Relaxed structures from a DFT study of these cases:
- a regular As-As bond with added H and OH near the interface of Al2O3 on As-terminated In0.5Ga0.5As(001)
- a regular As-As bond near the interface of Al2O3 on As-terminated In0.5Ga0.5As(001)

They can include metastable forms and reference structures, such as a clean host or a free molecule. Learned potentials proposed many of the starting structures, and made any amorphous part.

A periodic cell (Al58As56Ga24H6In24O82, charge -1, net moment 1 μB), relaxed in HSE06:
250
Lattice="11.849 0 0 0 11.7451 0 -0.5169 -0.4714 31.2563" pbc="T T T"
As 0.907 0.717 0.22
As 7.971 2.104 0.243
As 4.159 4.725 0.199
As 8.111 7.732 0.279
As 10.646 4.826 0.398
H 5.258 5.755 0.403
As 0.656 6.491 0.494
As 3.449 9.321 0.621
As 9.589 9.684 0.65
In 11.806 2.749 1.549
In 5.78 8.72 1.539
Ga 2.645 11.454 1.581
Ga 8.521 0.009 1.725
In 5.717 2.933 1.656
Ga 2.623 5.719 1.881
Ga 9 5.921 1.859
In 11.686 8.599 1.872
As 4.108 1.297 2.979
As 10.086 1.383 3.087
As 7.374 4.402 3.091
As 4.189 7.187 3.16
As 7.244 10.176 3.179
As 1.416 4.114 3.271
As 1.386 10.125 3.278
As 10.139 7.276 3.499
Ga 2.847 2.717 4.645
Ga 8.686 2.823 4.551
Ga 2.805 8.636 4.644
In 11.582 11.613 4.64
In 5.65 11.661 4.612
In 5.713 5.71 4.666
Ga 8.646 8.748 4.737
In 11.724 5.638 4.755
As 7.312 1.357 6.043
As 1.413 1.289 6.087
As 4.17 4.197 6.129
As 10.025 4.221 6.123
As 1.451 7.188 6.133
As 7.283 7.219 6.124
As 4.124 10.147 6.105
As 10.034 10.177 6.168
Ga 8.653 -0.096 7.566
In 5.76 2.764 7.614
In 11.675 2.773 7.561
Ga 2.797 5.705 7.563
Ga 8.677 5.746 7.565
In 5.708 8.687 7.598
In 11.665 8.661 7.58
Ga 2.752 11.582 7.583
As 4.126 1.303 9.048
As 10.062 1.319 9.012
As 1.398 4.281 9.011
As 7.32 4.288 9.047
As 4.14 7.169 9.032
As 10.052 7.2 9.035
As 7.3 10.174 9.032
As 1.401 10.128 9.061
In 11.651 -0.127 10.512
Ga 2.773 2.831 10.473
Ga 8.716 2.804 10.454
In 5.701 5.72 10.548
In 11.643 5.72 10.51
Ga 2.769 8.618 10.498
Ga 8.679 8.704 10.483
In 5.694 11.576 10.551
As 1.365 1.433 11.925
As 7.331 1.37 11.905
As 7.312 7.221 11.942
As 4.122 4.235 12.023
As 10.078 4.204 11.959
As 1.423 7.142 11.97
As 4.137 10.04 11.978
As 10.072 10.136 11.956
Ga 2.726 -0.129 13.252
Ga 8.654 5.677 13.328
Ga 8.714 -0.053 13.36
In -0.183 8.606 13.396
In 5.78 2.779 13.467
Ga 2.771 5.719 13.542
In 5.733 8.586 13.545
In -0.159 2.856 13.558
As 4.149 1.19 14.738
As 1.118 10.448 14.663
As 10.044 7.072 14.756
As 7.398 10.236 14.78
As 7.267 4.382 14.933
As 9.955 1.474 14.968
As 3.997 7.312 15.046
As 1.391 4.276 15.147
Ga 8.801 8.71 16.087
Ga 2.803 2.484 16.315
In 5.614 11.419 16.321
In 11.341 -0.138 16.445
Ga 8.583 2.946 16.425
In 5.473 5.672 16.413
In 11.563 5.871 16.527
Ga 2.31 10.006 16.729
As 4.48 9.145 17.05
As 7.186 7.417 17.472
As 0.57 8.245 17.522
As 1.757 0.569 17.644
H 8.413 0.322 17.681
As 7.267 1.319 17.744
As 4.537 3.498 17.689
H 8.278 6.365 17.693
As 10.369 9.556 17.796
As 10.044 4.468 18.251
H 0.781 7.968 19
H 3.946 9.009 19.283
Al 3.04 3.924 19.438
O 9.521 -0.242 19.792
O 1.429 4.621 19.772
Al -0.138 3.696 19.888
O 6.872 5.806 19.863
Al 6.93 7.796 19.919
Al 1.575 0.983 20.048
O -0.005 1.907 19.954
Al 8.634 5.671 19.961
O 6.88 9.575 20.052
O 4.484 0.319 20.213
Al 7.427 1.654 20.207
O 4.09 9.38 20.162
O 8.768 7.44 20.434
Al 10.371 1.032 20.507
O 9.094 2.31 20.533
O 2.762 2.4 20.478
Al 8.226 10.636 20.509
O 3.841 5.101 20.591
Al 5.399 10.641 20.59
O 6.07 2.722 20.745
Al 4.476 1.882 20.785
Al 5.489 5.707 20.935
O 7.04 0.109 20.962
Al 2.138 5.779 21.07
O 5.553 7.448 21.16
O 1.108 -0.168 21.25
O 2.609 7.438 21.414
O 11.171 3.782 21.622
O 8.776 4.929 21.607
O 0.368 6.333 21.611
Al 9.803 8.225 21.687
Al 4.127 8.445 21.776
O -0.337 8.85 21.838
O 9.073 9.847 21.88
Al 9.325 3.286 22.028
O 4.872 10.091 22.219
O 10.493 0.732 22.289
Al 0.624 10.362 22.348
O 6.26 5.063 22.445
Al 1.082 7.815 22.36
O 4.36 2.614 22.507
Al 6.162 3.265 22.49
O 1.974 4.716 22.534
Al 0.174 4.953 22.65
O 7.795 2.529 22.69
Al 2.728 3.208 22.903
Al 7.934 5.848 22.91
O 9.239 7.146 23.014
O 1.92 9.386 22.993
Al 9.711 10.834 23.197
Al 11.419 1.834 23.337
O 1.265 2.37 23.364
O 4.088 7.762 23.645
O 10.107 2.979 23.694
Al 4.864 10.998 23.687
O 5.925 0.777 23.838
O 11.384 10.694 23.806
O 8.509 -0.001 24.081
Al 7.52 1.457 24.052
O 1.223 7.3 24.069
O 3.575 0.521 24.197
O 6.079 3.188 24.344
O 11.444 5.156 24.342
O 7.055 6.951 24.294
O 8.331 4.829 24.383
Al 4.662 1.941 24.51
Al 2.617 8.569 24.5
O 6.172 10.034 24.496
O 9.037 9.388 24.553
O 3.227 3.282 24.683
Al 5.33 7.206 24.738
Al 8.764 7.671 24.653
Al 9.956 4.273 24.911
O 3.777 9.965 24.908
O -0.059 1.358 25.022
Al 6.649 4.718 25.063
Al 7.758 10.432 25.056
Al 1.502 2.322 25.271
O 5.046 5.503 25.263
Al 0.787 6.14 25.313
Al -0.159 -0.332 25.389
Al 3.031 -0.317 25.711
O 7.924 1.685 25.828
Al 3.582 4.618 25.843
O 1.343 10.732 25.934
O 2.417 5.863 25.957
O 9.548 6.96 25.997
Al 5.332 9.834 26.062
O 2.463 1.268 26.344
O 4.952 1.99 26.32
O 0.961 3.6 26.294
O 5.32 8.07 26.314
O 2.213 8.41 26.273
O 10.319 0.018 26.509
O 9.872 3.451 26.468
Al 9.555 1.662 26.612
Al 6.579 2.391 26.744
O 6.813 4.155 26.722
O 7.145 10.229 26.688
O 0.279 6.717 26.921
O 4.437 11.116 26.924
Al 10.566 7.549 27.269
O 11.144 9.243 27.281
Al 1.137 9.526 27.31
O 3.494 3.849 27.48
Al 2.145 6.979 27.454
Al 3.514 2.029 27.572
Al 1.119 3.632 28.014
Al 5.212 7.603 28.039
Al 10.647 10.818 28.018
O 3.835 6.516 28.235
Al 9.704 3.705 28.313
Al 6.766 4.863 28.331
Al 7.718 10.01 28.339
O 9.403 1.926 28.384
O 6.927 2.048 28.411
O 6.604 6.594 28.443
O 8.448 8.462 28.441
O 0.492 11.105 28.387
O 1.806 8.448 28.63
O 1.877 2.118 28.67
O 11.363 4.088 28.709
O 1.684 5.284 28.72
Al 4.781 11.239 28.679
O 8.468 4.906 28.765
O 4.731 9.142 28.785
O 9.077 11.117 28.768
O 4.481 1.346 28.937
O 10.348 6.74 28.855
Al 3.617 4.893 28.981
Al 8.452 6.845 29.124
O 6.57 11.183 29.068
Al 8.021 0.824 29.204
O 5.441 4.11 29.209
O 3.013 11.041 29.224
Al -0.074 5.722 29.342
Al 1.57 0.438 29.363
Al 3.083 9.27 29.569
Al 5.706 2.376 29.687
H 9.496 9.404 30.478

A periodic cell (Al58As56Ga24H6In24O82, charge -2), relaxed in HSE06:
250
Lattice="11.849 0 0 0 11.7451 0 -0.5169 -0.4714 31.2563" pbc="T T T"
As 0.904 0.726 0.243
As 7.968 2.139 0.166
As 4.185 4.755 0.203
As 8.128 7.767 0.293
As 10.675 4.866 0.399
H 5.277 5.8 0.372
As 0.685 6.528 0.46
As 9.62 9.716 0.633
As 3.462 9.353 0.66
In -0.019 2.787 1.548
In 5.809 8.758 1.548
In 5.763 2.975 1.618
Ga 2.671 11.499 1.594
Ga 8.548 0.056 1.686
In 11.732 8.634 1.849
Ga 2.649 5.761 1.867
Ga 9.038 5.955 1.87
As 4.158 1.343 2.973
As 10.11 1.417 3.082
As 7.412 4.429 3.092
As 4.224 7.218 3.167
As 7.291 10.218 3.174
As 1.456 4.15 3.268
As 1.417 10.157 3.288
As 10.189 7.32 3.495
In 5.701 -0.039 4.607
Ga 2.897 2.756 4.641
Ga 8.726 2.858 4.557
In 11.619 11.653 4.641
In 5.761 5.746 4.67
Ga 2.847 8.672 4.653
Ga 8.697 8.788 4.739
In -0.08 5.677 4.753
As 1.469 1.322 6.089
As 7.363 1.39 6.059
As 4.226 4.226 6.138
As 10.079 4.254 6.126
As 1.502 7.213 6.145
As 7.343 7.249 6.131
As 4.18 10.188 6.105
As 10.093 10.207 6.181
Ga 8.721 -0.061 7.579
In -0.114 2.808 7.566
In 5.82 2.803 7.633
Ga 2.856 5.733 7.576
Ga 8.74 5.773 7.584
In -0.124 8.688 7.601
In 5.777 8.736 7.597
Ga 2.817 11.619 7.596
As 10.129 1.355 9.027
As 1.466 4.298 9.027
As 4.213 7.21 9.023
As 7.384 10.2 9.045
As 4.207 1.326 9.074
As 7.393 4.312 9.077
As 10.12 7.219 9.063
As 1.476 10.154 9.073
In -0.131 -0.103 10.52
Ga 2.842 2.845 10.497
Ga 8.794 2.826 10.504
In -0.135 5.731 10.54
In 5.782 5.783 10.549
Ga 2.863 8.652 10.513
Ga 8.748 8.725 10.519
In 5.819 -0.118 10.578
As 1.442 1.426 11.943
As 7.448 1.383 11.989
As 10.154 4.224 12.008
As 4.21 4.278 11.999
As 1.499 7.181 11.967
As 7.38 7.253 11.99
As 4.27 10.072 11.98
As 10.138 10.175 11.977
Ga 2.871 -0.1 13.255
Ga 8.737 5.717 13.39
In -0.101 8.665 13.398
Ga 8.828 -0.059 13.487
In 5.881 2.867 13.476
Ga 2.821 5.708 13.499
In -0.105 2.812 13.59
In 5.849 8.669 13.613
As 4.19 1.348 14.721
As 1.414 10.332 14.687
As 10.142 7.138 14.775
As 7.531 10.223 14.944
As 7.384 4.394 14.991
As 4.151 7.151 14.977
As 10.173 1.358 15.11
As 1.456 4.296 15.087
Ga 2.826 8.943 16.095
In 5.756 -0.057 16.237
Ga 8.986 8.677 16.321
Ga 2.857 2.633 16.385
Ga 8.777 2.958 16.478
In -0.271 5.766 16.483
In -0.02 -0.183 16.567
In 5.745 5.774 16.637
H 5.512 8.807 17.207
As 0.842 7.991 17.39
As 4.506 9.89 17.565
As 2.153 0.692 17.728
As 7.578 7.277 17.727
H 8.461 0.37 17.765
As 7.355 1.411 17.778
As 4.601 3.605 17.757
As 10.796 9.496 17.881
As 10.074 4.456 18.22
H 1.274 7.734 18.822
Al 3.032 3.891 19.491
H 3.311 8.964 19.509
Al 8.518 5.831 19.746
O 1.405 4.569 19.789
O 9.525 11.363 19.801
O -0.053 1.855 19.906
Al -0.16 3.644 19.853
O 6.745 5.853 19.959
Al 6.819 7.856 19.999
Al 1.539 0.991 20.054
O 6.696 9.663 20.141
O 4.548 0.325 20.277
Al 7.418 1.741 20.251
O 3.612 9.328 20.341
Al 10.3 1.007 20.401
O 9.106 2.345 20.451
Al 5.031 10.446 20.472
O 8.628 7.513 20.58
Al 8.112 10.681 20.575
O 2.749 2.417 20.691
O 3.774 5.076 20.675
O 6.047 2.781 20.778
Al 4.504 1.876 20.863
Al 5.385 5.753 21.014
Al 2.049 5.712 21.118
O 1.05 -0.2 21.224
O 7.269 0.298 21.172
O 5.382 7.504 21.2
O 8.789 4.928 21.436
O 2.495 7.34 21.525
O 11.182 3.7 21.607
O 0.269 6.27 21.66
Al 9.685 8.255 21.817
Al 3.934 8.409 21.929
O 11.426 8.809 21.89
Al 9.329 3.303 21.964
O 8.984 9.883 21.963
O 10.42 0.844 22.223
O 4.747 10.058 22.211
Al 0.591 10.316 22.316
Al 0.965 7.748 22.422
Al 6.169 3.291 22.54
O 6.249 5.1 22.485
O 4.392 2.599 22.571
O 1.904 4.653 22.568
O 7.807 2.558 22.691
Al 0.116 4.882 22.681
Al 2.685 3.116 22.777
Al 7.977 5.761 22.76
O 1.873 9.343 22.989
Al 9.718 11.096 22.987
O 9.086 7.132 23.096
Al 11.381 1.904 23.301
O 1.245 2.283 23.325
O 10.096 3.056 23.673
O 3.977 7.732 23.728
O 11.307 10.75 23.72
Al 4.84 10.998 23.658
O 5.911 0.78 23.839
Al 7.535 1.384 23.991
O 8.506 -0.104 24.101
O 3.558 0.515 24.181
O 1.107 7.333 24.153
O 8.315 4.838 24.283
O 6.062 3.238 24.378
O 11.425 5.151 24.365
Al 4.632 1.962 24.479
Al 2.518 8.579 24.55
O 6.116 10.006 24.474
O 3.14 3.243 24.646
O 6.907 6.786 24.589
Al 8.632 7.448 24.813
Al 9.899 4.346 24.926
Al 5.175 7.165 24.863
O 8.916 9.124 24.904
O 3.712 9.961 24.903
O -0.144 1.391 24.997
Al 6.598 4.873 25.002
Al 7.729 10.308 25.057
Al 1.475 2.319 25.23
Al -0.224 -0.318 25.326
O 4.893 5.459 25.294
Al 0.719 6.126 25.372
Al 2.973 -0.322 25.684
O 7.931 1.706 25.747
Al 3.456 4.565 25.826
O 1.262 10.715 25.891
O 2.353 5.87 25.995
O 9.571 6.657 26.042
Al 5.268 9.852 26.05
O 2.401 1.25 26.325
O 4.91 2.008 26.294
O 0.948 3.595 26.278
O 2.154 8.417 26.319
O 9.837 3.465 26.45
O 5.197 8.099 26.381
O 10.287 0.009 26.481
Al 9.544 1.671 26.556
Al 6.561 2.47 26.595
O 6.814 4.236 26.661
O 7.024 10.265 26.687
O 4.349 11.111 26.93
O 0.242 6.685 27.015
Al 10.495 7.504 27.279
O 11.087 9.198 27.281
Al 1.071 9.527 27.324
Al 3.482 2 27.539
O 3.417 3.819 27.483
Al 2.111 6.985 27.49
Al 1.093 3.611 28.004
Al 10.588 10.792 27.969
Al 5.154 7.62 28.095
O 9.375 1.922 28.339
O 6.892 2.052 28.28
Al 9.66 3.71 28.272
Al 6.731 4.879 28.286
O 3.785 6.522 28.281
Al 7.657 10.004 28.303
O 8.402 8.447 28.381
O 0.431 11.079 28.381
O 6.552 6.606 28.478
O 1.821 2.086 28.659
O 11.322 4.09 28.681
O 1.662 5.244 28.745
O 1.756 8.456 28.665
O 9.023 11.107 28.718
Al 4.733 11.228 28.677
O 8.422 4.9 28.77
O 4.685 9.159 28.845
O 4.444 1.337 28.918
O 10.289 6.744 28.892
Al 3.578 4.873 28.97
Al 7.978 0.834 29.106
Al 8.406 6.846 29.13
O 6.528 11.188 29.065
O 5.408 4.102 29.155
O 2.959 11.045 29.241
Al -0.101 5.729 29.288
Al 1.512 0.424 29.351
Al 5.706 2.368 29.581
Al 3.028 9.283 29.599
H 9.511 9.419 30.452

A periodic cell (Al58As56Ga24H6In24O82, charge -1, net moment 1 μB), relaxed in HSE06:
250
Lattice="11.849 0 0 0 11.7451 0 -0.5169 -0.4714 31.2563" pbc="T T T"
As 0.896 0.661 0.241
As 4.078 4.826 0.21
As 8.123 7.689 0.308
As 8.4 1.933 0.376
As 10.614 4.763 0.435
H 5.255 5.756 0.444
As 0.603 6.455 0.541
As 3.468 9.311 0.631
As 9.632 9.61 0.676
In 5.83 2.802 1.32
In 11.77 2.683 1.575
In 5.8 8.712 1.552
Ga 2.683 11.457 1.595
Ga 8.673 11.679 1.782
Ga 2.602 5.766 1.896
Ga 8.976 5.852 1.895
In 11.701 8.565 1.907
As 4.181 1.329 2.902
As 7.332 4.281 3.006
As 10.164 1.32 3.221
As 4.197 7.196 3.19
As 7.281 10.155 3.199
As 1.422 4.098 3.255
As 1.412 10.104 3.287
As 10.128 7.236 3.512
Ga 8.681 2.797 4.536
Ga 2.89 2.704 4.585
In 5.734 5.643 4.598
In 5.65 11.665 4.562
In 11.722 5.599 4.744
Ga 2.815 8.633 4.664
Ga 8.642 8.712 4.744
In 11.657 11.562 4.723
As 7.3 1.34 6.041
As 1.473 1.294 6.101
As 4.172 4.189 6.111
As 10.004 4.21 6.124
As 1.435 7.171 6.129
As 7.266 7.173 6.107
As 4.125 10.174 6.103
As 10.033 10.14 6.188
Ga 8.647 -0.109 7.543
In 11.668 2.749 7.518
Ga 2.787 5.689 7.532
In 5.696 8.676 7.543
In 5.753 2.76 7.591
Ga 8.662 5.733 7.558
In 11.65 8.624 7.585
Ga 2.77 11.594 7.607
As 10.043 1.319 8.997
As 1.381 4.263 8.986
As 4.115 7.18 8.996
As 7.277 10.162 9.003
As 4.135 1.325 9.079
As 7.304 4.278 9.056
As 10.015 7.19 9.055
As 1.377 10.124 9.057
In 5.73 -0.145 10.532
In 11.598 -0.149 10.489
Ga 2.75 2.845 10.465
Ga 8.705 2.796 10.451
In 11.605 5.674 10.47
In 5.678 5.751 10.498
Ga 2.747 8.615 10.464
Ga 8.617 8.697 10.467
As 1.323 1.42 11.882
As 1.346 7.149 11.916
As 4.143 10.058 11.921
As 9.952 10.173 11.948
As 7.332 1.387 11.952
As 10.04 4.202 11.978
As 4.089 4.303 11.997
As 7.257 7.225 11.962
Ga 2.734 -0.11 13.162
Ga 8.607 5.683 13.339
In 11.521 8.59 13.285
In 5.785 2.892 13.422
Ga 8.658 -0.047 13.458
In -0.209 2.796 13.522
Ga 2.663 5.732 13.459
In 5.703 8.661 13.523
As 1.194 10.289 14.49
As 4.133 1.29 14.609
As 9.98 7.082 14.773
As 3.963 7.229 14.937
As 7.34 10.219 14.917
As 7.281 4.396 14.995
As 10.043 1.379 15.06
As 1.344 4.261 15.06
Ga 2.583 9.017 15.984
Ga 2.856 2.608 16.216
Ga 8.821 8.678 16.236
In 5.561 -0.111 16.278
In -0.251 11.428 16.359
Ga 8.655 2.931 16.48
In 5.492 5.73 16.488
In 11.49 5.759 16.457
H 5.897 8.848 17.226
As 0.675 8.007 17.342
As 6.872 7.73 17.523
As 1.923 0.65 17.588
As 3.543 10.571 17.596
H 8.382 0.287 17.718
As 4.566 3.557 17.65
As 7.276 1.333 17.753
As 10.599 9.473 17.82
As 10.016 4.478 18.234
H 1.143 7.816 18.769
Al 3.091 3.942 19.44
H 3.7 9.472 19.518
O 0.023 1.99 19.776
O 1.488 4.672 19.754
O 6.919 5.776 19.837
O 9.675 -0.299 19.896
Al -0.09 3.778 19.871
Al 1.561 1.041 20.001
Al 8.66 5.573 20.037
Al 6.983 7.774 19.993
O 4.404 9.209 20.125
Al 7.412 1.668 20.206
O 7.024 9.549 20.159
O 4.507 0.249 20.371
Al 10.407 1.139 20.429
O 2.805 2.389 20.397
O 9.05 2.361 20.404
O 8.825 7.359 20.433
O 3.888 5.126 20.583
Al 8.337 10.642 20.601
Al 5.529 10.615 20.67
O 6.045 2.681 20.778
Al 4.452 1.835 20.881
Al 5.552 5.664 20.943
O 7.107 0.102 20.958
Al 2.191 5.832 21.064
O 1.003 -0.107 21.183
O 5.681 7.386 21.278
O 2.667 7.501 21.408
O 11.257 3.857 21.595
O 0.416 6.396 21.586
O 8.812 4.827 21.658
Al 9.843 8.139 21.688
Al 4.244 8.403 21.818
O -0.34 8.861 21.839
O 9.079 9.746 21.972
Al 9.431 3.111 22.056
O 10.5 1.309 22.178
Al 1.128 7.882 22.342
O 4.941 10.056 22.277
Al 0.559 10.417 22.305
O 6.297 5 22.439
O 4.344 2.643 22.542
Al 6.207 3.212 22.523
O 2.025 4.807 22.55
O 7.843 2.446 22.717
Al 0.201 5.031 22.652
Al 7.942 5.778 22.926
Al 2.787 3.338 23.027
O 9.261 7.101 23.044
O 1.873 9.479 22.991
Al -0.385 2.046 23.394
O 1.324 2.493 23.434
Al 9.583 10.461 23.469
O 4.092 7.775 23.664
O 11.281 10.818 23.735
Al 4.863 11.001 23.728
O 5.932 0.772 23.844
O 10.151 3.163 23.784
O 1.259 7.362 24.045
O 8.493 -0.102 24.145
Al 7.541 1.399 24.099
O 3.589 0.544 24.231
O -0.363 5.259 24.348
O 7.038 6.994 24.264
O 6.103 3.163 24.357
O 8.298 4.875 24.465
Al 2.606 8.618 24.5
Al 4.69 1.943 24.574
O 6.144 10.047 24.582
Al 8.721 7.553 24.695
O 8.974 9.297 24.714
O 3.287 3.33 24.766
Al 5.333 7.2 24.759
O 3.753 9.987 24.921
O -0.035 1.428 25.026
Al 9.972 4.429 25.004
Al 6.649 4.646 25.148
Al 7.696 10.413 25.205
Al 1.521 2.375 25.324
O 5.085 5.497 25.314
Al 0.83 6.217 25.303
Al -0.171 -0.253 25.354
Al 3.008 -0.293 25.731
O 7.909 1.647 25.89
Al 3.605 4.662 25.93
O 1.305 10.758 25.891
O 2.442 5.91 25.958
O 9.569 6.842 26.008
Al 5.265 9.821 26.128
O 0.961 3.645 26.331
O 5.291 8.058 26.329
O 2.196 8.447 26.274
O 2.462 1.293 26.369
O 4.974 1.986 26.378
O 10.317 0.054 26.488
O 9.858 3.505 26.516
Al 9.559 1.709 26.64
O 6.814 4.098 26.8
O 7.07 10.202 26.799
Al 6.589 2.335 26.892
O 0.287 6.764 26.893
O 4.389 11.125 26.957
Al 10.567 7.532 27.28
O 11.109 9.245 27.257
Al 1.107 9.549 27.301
O 3.465 3.87 27.54
Al 2.126 7.006 27.477
Al 3.494 2.048 27.619
Al 10.628 10.825 27.995
Al 1.117 3.664 28.052
Al 5.204 7.602 28.06
O 3.815 6.538 28.237
O 9.4 1.941 28.4
Al 9.701 3.72 28.374
Al 6.751 4.859 28.391
Al 7.689 10.004 28.437
O 0.478 11.112 28.362
O 6.595 6.594 28.451
O 8.441 8.455 28.466
O 6.912 2.06 28.585
O 1.78 8.476 28.63
O 1.851 2.126 28.692
O 1.648 5.344 28.721
Al 4.764 11.256 28.719
O 11.363 4.093 28.761
O 8.457 4.918 28.814
O 4.714 9.15 28.779
O 9.067 11.114 28.75
O 4.462 1.35 28.949
O 10.356 6.737 28.865
Al 3.596 4.945 29.046
O 5.399 4.146 29.241
Al 8.45 6.841 29.163
O 6.545 11.183 29.155
Al 8.063 0.826 29.305
O 2.993 11.047 29.251
Al 1.544 0.437 29.385
Al -0.081 5.727 29.406
Al 3.065 9.277 29.579
Al 5.602 2.416 29.807
H 9.528 9.374 30.507
